Simulation summary

Hf3P (Cmcm, No. 63), V_{Hf}[0] (10-fold site), 24-atom cell
functional: HSE06
density of states within about 0.4 eV of the Fermi level: 0.506 states/eV per atom